DFT results

PBEsol gives tin impurity at the CSL Σ5 (310)[001] symmetric tilt boundary in fcc iridium (1 solute atom per 0.94 nm²) (remark: the same calculation in r2SCAN missed its lab check) a minimum segregation energy over all sites, relative to a substitutional site in bulk Ir (negative if bound) of -1.25 eV. RPBE gives the Ir(111)/bcc Ta(110) CSL heterointerface containing Ti (areal solute density 1/0.77 nm⁻², commensurate 6:5 surface cells, θ = 19.5°, ε(Ta) = 0.8%, -1.3%) (remark: not checked against measurements; an idealized interface, with no sites tried inside the Ta) a minimum segregation energy over all sites, relative to a substitutional site in bulk Ir (negative if bound) of 0.10 eV. r²SCAN predicts that Ni at the coincidence interface of Ir(111) with O-terminated α-quartz SiO2(0001) (substituting for Ir 0.9 Å from the interface plane, one solute atom per 0.83 nm², matched at 13:4 surface cells, rotated by 13.9°, SiO2 strained by -0.4% and -0.4%) (remark: not checked against measurements; an idealized interface, with no sites tried inside the SiO2; the partner has distorted; may depend strongly on the coverage) has a segregation energy relative to a substitutional site in bulk Ir (negative = favorable segregation) of -0.57 eV. RPBE predicts that Mn at the coincidence interface of Ir(111) with Ti(0001) (one solute atom per 1.02 nm², matched at 16:13 surface cells, rotated by 13.9°, Ti strained by 2.7% and 2.7%) (remark: not checked against measurements; an idealized interface, with no sites tried inside the Ti; the interface's composition is only metastable; a lower structure may exist) has a minimum segregation energy over all sites, relative to a substitutional site in bulk Ir (negative if bound) of -0.01 eV. r²SCAN gives P at the Ir(111)/α-Al2O3(0001) coincidence interface with Al-terminated α-Al2O3 (substitution at the most compressed Ir site, coverage one solute per 0.77 nm², 3 and 1 surface cells matched, relative rotation 30°, Al2O3 strained -1.1% and -1.1%) (remark: not checked against measurements; an idealized interface, with no sites tried inside the Al2O3; the cell's two interfaces act on each other across the thin layer) a segregation energy relative to a substitutional site in bulk Ir (negative = favorable segregation) of -0.50 eV. r²SCAN predicts that Ta at the coincidence interface of Ir(111) with Si-terminated 3C-SiC(111) (substituting on the most open Ir site, one solute atom per 0.77 nm², matched at 4:3 surface cells, rotated by 30°, SiC strained by 1.9% and 1.9%) (remark: not checked against measurements; an idealized interface, with no sites tried inside the SiC) has a segregation energy relative to a substitutional site in bulk Ir (negative = favorable segregation) of -0.18 eV. PBEsol predicts that W-segregated Ir(111)/TiN(001) coincidence interface (A = 1.02 nm² per solute, coincidence lattice of 16:11 surface meshes, azimuthal rotation 4.3°, TiN strained by 3.6% and 0.3%) (remark: not checked against measurements; an idealized interface, with no sites tried inside the TiN) has a minimum segregation energy over all sites, relative to a substitutional site in bulk Ir (negative if bound) of -0.16 eV.